Computed values

Rb<sub>2</sub>NbO<sub>3</sub>F in I4mm was studied in r²SCAN+D3(BJ)-ATM, where its hole effective mass (harmonic mean over directions) equals 1.663 m0. Within GGA-PBEsol, YNbSe<sub>4</sub> in I4<sub>1</sub>/a (remark: doubtful) is found to have a hole effective mass (harmonic mean over directions) of 0.684 m0. Within HSE, K2HgSiS3Se in Cm (remark: doubtful) is found to have a hole effective mass (harmonic mean over directions) of 1.240 m0. Ba2Se3S in P1 was studied in GGA-PBEsol, where its hole effective mass (harmonic mean over directions) equals 1.077 m0, its arithmetic mean of the Voigt and Reuss shear moduli equals 10.32 GPa, its VRH-averaged elastic modulus E equals 28.33 GPa, its Poisson's ratio (Voigt–Reuss–Hill average) equals 0.372, its longitudinal wave speed c<sub>L</sub> in a polycrystal equals 3.229 km/s and its polycrystalline transverse sound velocity equals 1.456 km/s. CsMg<sub>2</sub>Cd<sub>2</sub>As<sub>3</sub> in Pmmm was studied in PBEsol+D3(BJ), where its hole effective mass (harmonic mean over directions) equals 0.151 m0. Zn<sub>2</sub>CdAl<sub>2</sub>Se<sub>6</sub> in P1 was studied in r²SCAN, where its hole effective mass (harmonic mean over directions) equals 1.022 m0, its ω<sub>max</sub>(Γ) of the simulation cell equals 362.9 cm^-1 and its mixing enthalpy with respect to R3 Zn<sub>3</sub>Al<sub>2</sub>Se<sub>6</sub> and R3 Cd<sub>3</sub>Al<sub>2</sub>Se<sub>6</sub> equals 1.380 meV per atom. HfZrRh<sub>2</sub>P<sub>2</sub> in R3m was studied in rMGGAC, where its hole effective mass (harmonic mean over directions) equals 0.317 m0. BaScAgS2Se in Cmcm was studied in r²SCAN, where its hole effective mass (harmonic mean over directions) equals 0.586 m0.